Simulation summary

[DFT (r2SCAN)] BaRuAs [#129]: elastic constant C33 = 31.75 GPa, elastic constant C44 = 5.04 GPa, Poisson's ratio (Hill average) = 0.260
[DFT (PBEsol)] Ca4Au3Bi [#166]: elastic constant C33 = 54.68 GPa, elastic constant C44 = 21.48 GPa, highest zone-centre vibration of the computed cell = 197.9 cm⁻¹, Poisson's ratio (Hill average) = 0.319, longitudinal speed of sound in a polycrystal = 3.019 km/s, transverse speed of sound in a polycrystal = 1.558 km/s
[DFT (r2SCAN)] BaRuP [#129]: elastic constant C33 = 38.59 GPa, elastic constant C44 = 3.74 GPa, Poisson's ratio (Hill average) = 0.279
[hybrid DFT (HSE06)] ordered Hf0.5Ti1.5Al [#164]: elastic constant C33 = 236.4 GPa, elastic constant C44 = 82.76 GPa, Poisson's ratio (Hill average) = 0.239
[DFT (r2SCAN)] SrAgO2 [#123]: elastic constant C33 = 141.2 GPa, elastic constant C44 = 27.14 GPa, Poisson's ratio (Hill average) = 0.285, longitudinal speed of sound in a polycrystal = 5.258 km/s, transverse speed of sound in a polycrystal = 2.882 km/s, elastic Debye temperature = 389.5 K
[DFT (PBEsol)] Ti3Ru4Zn [#166]: elastic constant C33 = 357.1 GPa, elastic constant C44 = 96.89 GPa, Poisson's ratio (Hill average) = 0.315, longitudinal speed of sound in a polycrystal = 6.228 km/s, transverse speed of sound in a polycrystal = 3.240 km/s, elastic Debye temperature = 449.5 K
[DFT (PBEsol)] Sn4S5 [#87]: elastic constant C33 = 116.5 GPa, elastic constant C44 = 13.99 GPa, Poisson's ratio (Hill average) = 0.322, longitudinal speed of sound in a polycrystal = 4.078 km/s, transverse speed of sound in a polycrystal = 2.090 km/s, elastic Debye temperature = 242.3 K
[DFT (PBEsol)] RuNiCuAl2 [I4mm]: elastic constant C33 = 264.3 GPa, elastic constant C44 = 118.1 GPa, Poisson's ratio (Hill average) = 0.286, longitudinal speed of sound in a polycrystal = 6.422 km/s, transverse speed of sound in a polycrystal = 3.516 km/s, elastic Debye temperature = 505.3 K